{"formula": "Al5In", "sg": "Pmmm", "xc": "WC", "mean atomic volume [Å3/atom]": 17.9}
{"formula": "ThCaF6", "sg": "Fm-3m", "xc": "r2SCAN+D3(BJ)", "electron effective mass [m₀]": 0.66}
{"formula": "In2STe2", "sg": "Imm2", "xc": "r2SCAN", "Debye temperature ΘD from the average sound velocity [K]": 159.0}
{"formula": "Cu2PdSc2", "sg": "I4/mmm", "xc": "r2SCAN", "E_form [eV/atom]": -0.52}
{"formula": "Hg2InAlBr4", "sg": "Cm", "xc": "HISS", "calculated band gap [eV]": 1.39}
{"formula": "CdMgTeS", "sg": "Pm", "case": "shear strain of +5.4% between the [001] and [010] directions", "xc": "PBEsol", "remark": "without LO-TO splitting", "top zone-centre optical mode [cm-1]": 336}
{"formula": "Ti2ZrLuP2", "sg": "I4mm", "case": "+0.75% (001) biaxial strain", "xc": "r2SCAN+D3(BJ)", "mean atomic volume [Å3/atom]": 16.9}
{"formula": "ferroelectric orthorhombic hafnium oxide", "case": "-3% uniaxial deformation along [010]", "xc": "vdW-DF", "calculated band gap [eV]": 4.30, "measured": "unstrained HfO2 (phase not stated): band gap = 5.68 eV (approximate value)"}
{"formula": "GaIrTiZn", "sg": "F-43m", "xc": "HSE03", "calculated band gap [eV]": 0.58}
{"formula": "AgLi3Cl4", "sg": "R3m", "case": "-1% (0001) biaxial strain", "xc": "r2SCAN", "mean atomic volume [Å3/atom]": 21.6}
{"formula": "LuAcS3", "sg": "Cmcm", "case": "using the AcLuSe3 cell parameters", "xc": "HISS", "remark": "without LO-TO splitting", "top zone-centre optical mode [cm-1]": 293}
{"formula": "Cu2InAlSe3S", "sg": "P1", "xc": "HISS", "longitudinal wave velocity of the polycrystalline aggregate [km/s]": 4.612, "S-wave velocity of the polycrystalline material [km/s]": 2.415, "Debye temperature ΘD from the average sound velocity [K]": 285.9}
{"formula": "NaLaS2", "sg": "R3m", "case": "using the LaInS2 cell parameters", "xc": "HSE06", "calculated band gap [eV]": 3.66}
{"formula": "VNbN", "sg": "P31m", "xc": "PBEsol", "minimum optical phonon frequency ω_min at the Γ point (imaginary modes negative) [cm-1]": 173.8, "300 K lattice-scattering resistivity in the basal plane [μΩ cm]": 34.98, "phonon-induced electrical resistivity in the c direction at room temperature [μΩ cm]": 27.85, "e-ph coupling constant": 0.361, "electron mean free path (EMFP) at room temperature [nm]": 4.846}
{"formula": "HfZrGe2", "sg": "P4/mmm", "xc": "PBEsol", "Debye temperature ΘD from the average sound velocity [K]": 297.6}
{"formula": "InIr2Y2", "sg": "Immm", "xc": "SCAN+rVV10", "mean atomic volume [Å3/atom]": 21.0}
{"formula": "AlAuSe2", "sg": "P42/m", "xc": "HSE06", "calculated band gap [eV]": 3.67}
{"formula": "Mg2GeO4", "sg": "Cmc21", "xc": "LDA", "remark": "doubtful: it includes the strain energy of another functional's geometry", "E_form [eV/atom]": -2.66}
{"formula": "Ta5NbC6", "sg": "P-3m1", "xc": "PBEsol", "second-order elastic constant C33 [GPa]": 580.8, "second-order elastic constant C44 [GPa]": 279.2, "νH": 0.224, "longitudinal wave velocity of the polycrystalline aggregate [km/s]": 6.924, "S-wave velocity of the polycrystalline material [km/s]": 4.131, "Debye temperature ΘD from the average sound velocity [K]": 612.9}
{"formula": "Zn2STe", "sg": "P-4m2", "case": "uniaxial [001] strain of +1.6%, laterally clamped", "xc": "r2SCAN", "elastic strain energy [meV per atom]": 1.414, "uniaxial stress σ (positive in tension) [GPa]": 1.329}
{"formula": "Zn2MgS3", "sg": "P3m1", "case": "using the MgCd2S3 cell parameters", "xc": "PBEsol", "remark": "without LO-TO splitting", "top zone-centre optical mode [cm-1]": 323}
{"formula": "In2Ga2PSb3", "sg": "Cm", "case": "at 3 GPa", "xc": "r2SCAN", "remark": "without LO-TO splitting", "top zone-centre optical mode [cm-1]": 353}
{"formula": "Co2SrO3", "sg": "Cmmm", "xc": "HSE12s", "remark": "doubtful: the cell isn't fully relaxed", "magnetic moment per atom [μB/atom]": 1.00}
{"formula": "Zr2InScC4", "sg": "Cmmm", "xc": "MACE-MPA-0 (machine-learned potential)", "bulk modulus B [GPa]": 156}